Calculated properties

Formula	Symmetry	System	Method	Remark	Result	experiment
hexagonal Co$_5$Ge$_3$Ni	P6$_3$/mcm	-	r2SCAN meta-GGA	-	magnetic moment 0.28 μB per atom	-
TaPt6Sn	P4/mmm	-4.5% biaxial strain in the (001) plane, other dimensions held	OFR2	-	calculated band gap 0.00 eV	-
tetragonal Cr$_2$MnV$_5$	I4/mmm	constrained to the TiV$_5$Cr$_2$ lattice	r2SCAN meta-GGA	doubtful	mean distance to the closest neighbouring atom 2.571 Å; mean Mn-site bond distance (CN = 8) 2.571 Å	-
Cs2LiMnH6	P-3m1	-	CAM-B3LYP	-	maximum spin magnetic moment on a single atom 1.730 Bohr magnetons	-
trigonal HgSSeZn	P3m1	-	GLLB-SC	-	orientationally averaged effective hole mass (harmonic average) 0.222 mₑ	-
rhombohedral H$_2$HfSe	R3m	-	DFT (PBEsol)	doubtful: the gap is so narrow that the bands may be inverted	average electron effective mass 0.29 mₑ	-
trigonal Cr$_3$N$_6$NbV$_2$	P3m1	-	DFT (PBEsol)	doubtful	D$_{calc}$ 6.811 g/cm^3; mean distance to the closest neighbouring atom 2.041 Å; cell length a 2.958 Å; unit cell dimension c 13.98 Å; mean V-site bond distance (CN = 6) 2.058 Å	-
GaAlBSb3	Cm	-	GW (G0W0@r2SCAN)	-	calculated band gap 0.66 eV	-
Nb4Ru2NiAl9	P4mm	-	HSE12s	-	atomic volume 15.0 Å3/atom	-
trigonal Ag$_2$In$_3$Ni$_6$Pd	P3m1	-	DFT (PBEsol)	-	atomic volume 14.1 Å3/atom	-
rhombohedral S$_3$Se$_3$TiZr$_2$	R3	-1% [11$\bar{2}$0] uniaxial strain	HSE06+D3	-	cell length a 6.292 Å; unit cell dimension c 18.35 Å; D$_{calc}$ 4.489 g/cm^3; mean distance to the closest neighbouring atom 2.499 Å; shortest S nearest-neighbour distance 2.440 Å; longest S bond length in the first coordination shell 2.536 Å	-
hexagonal Ni$_5$Pr	P6/mmm	biaxially strained by +1.6% in the (0001) plane	DFT (PBEsol)	doubtful	magnetic moment 0.05 μB per atom	-
trigonal Co$_4$Ni$_3$Pd$_3$	P3m1	-	HSE06 hybrid DFT	-	magnetic moment 1.13 μB per atom	-
tetragonal O	P4$_2$/mnm	pressure: 2 GPa	rev-vdW-DF2	-	maximum spin magnetic moment on a single atom 0.812 Bohr magnetons; median optical transition energy 13.70 eV	-
ZnGa2S2TeSe	P1	-	HSE06 hybrid DFT	doubtful: two programs disagree under PBEsol	shortest Ga nearest-neighbour distance 2.300 Å	-
In2Ge2O7	Fd-3m	+1.5% biaxial strain in the (111) plane	GLLB-SC	doubtful	orientationally averaged effective hole mass (harmonic average) 2.057 mₑ	-
tetragonal CrNV$_2$Zn	P4/mmm	constrained to the CrFe$_2$ZnN lattice	DFT (PBEsol)	-	mean distance to the closest neighbouring atom 2.010 Å; mean V-site bond distance (CN = 2) 1.850 Å	-
Mg₂Hg₃SeSTe₃	C222₁	keeping the Mg₂Cd₃SeSTe₃ lattice	TPSSh	-	calculated smallest valence-to-conduction band gap at the same k-point 0.935 eV	-
cubic LiNbRhTl	F$\bar{4}$3m	-	DFT (PBEsol)	-	E$_f$ -0.19 eV atom⁻¹	-
trigonal Ca$_3$Cu$_2$Mg$_2$P$_4$	P$\bar{3}$m1	-	DFT (PBEsol)	-	Hill shear modulus 49.86 GPa; Hill-averaged Young's modulus 121.0 GPa; c$_{11}$ 158.4 GPa; c$_{12}$ 47.58 GPa; c$_{13}$ 34.58 GPa	-
Al2ZnSnN4	Pm	on the lattice of Sc2ZnSnN4	DFT (PBEsol)	-	calculated smallest valence-to-conduction band gap at the same k-point 0.491 eV	-
monoclinic HfNbPt$_2$S$_8$	C2/m	-	HSEsol	-	calculated band gap 0.00 eV	-
V4Pd	Fmmm	at 12 GPa	MACE-MPA-0 (machine-learned potential)	-	atomic volume 12.9 Å3/atom	-
cubic IrSn$_2$	Fm$\bar{3}$m	+1.5% biaxial strain parallel to (110), zero out-of-plane strain	r2SCAN meta-GGA	-	calculated band gap 0.00 eV	unstrained IrSn2 (Fm-3m): band gap = 0 eV (a metal, no gap)